HSE06@PBE run on gallium monoselenide, freestanding sheet, -3% in-plane uniaxial strain perpendicular to the shortest lattice vector finished: IP = 6.33 eV